At the DFT (r2SCAN) level, KAu5 [P6/mmm] shows a net magnetic moment μ of 0.00 μB/atom.

At the r2SCAN+rVV10 level, vanadium fluoride (VF4) [P2_1/c] shows a net magnetic moment μ of 0.00 μB/atom.

According to DFT (r2SCAN), Ni3Pt8Be [P-3m1] has a net magnetic moment μ of 0.00 μB/atom.

According to DFT (r2SCAN), cesium bismuth oxide (CsBiO3) [R-3] has a net magnetic moment μ of 0.00 μB/atom.

At the r2SCAN+rVV10 level, Li9Sr2Cu19 [P-3m1] shows a net magnetic moment μ of 0.00 μB/atom.

At the r2SCAN+rVV10 level, Na3SrBi4OSe7 [P1] shows a net magnetic moment μ of 0.00 μB/atom.

At the DFT (r2SCAN) level, Ag3SO4 [Fm-3m] shows a net magnetic moment μ of 0.00 μB/atom.

At the hybrid DFT (HSE06) level, silver lead vanadium oxide (AgPb4V3O12) [P-3] shows a net magnetic moment μ of 0.00 μB/atom.

At the DFT (r2SCAN) level, manganese uranium nitride (MnU4N8) [I4/mmm] shows a net magnetic moment μ of 0.15 μB/atom.

According to DFT (r2SCAN), Pb2Gd22O35 [P2/m] (remark: the magnetic order is undecided) has a net magnetic moment μ of 0.24 μB/atom.

According to DFT (r2SCAN), YB6 [Pm-3m] has a net magnetic moment μ of 0.00 μB/atom.

At the DFT (r2SCAN) level, potassium barium vanadium oxide (KBaVO4) [Pnma] shows a net magnetic moment μ of 0.00 μB/atom.

At the DFT (r2SCAN) level, intermetallic KThPt4 [P6/mmm] shows a net magnetic moment μ of 0.00 μB/atom.

At the DFT (r2SCAN) level, cesium gallium selenide (CsGaSe2) [I-4m2] shows a net magnetic moment μ of 0.00 μB/atom.

At the DFT (r2SCAN) level, hafnium titanium oxide (HfTi4O10) [P-42_1m] shows a net magnetic moment μ of 0.00 μB/atom.

According to DFT (r2SCAN), Bi16NiPtTi14O56 [C2] has a net magnetic moment μ of 0.00 μB/atom.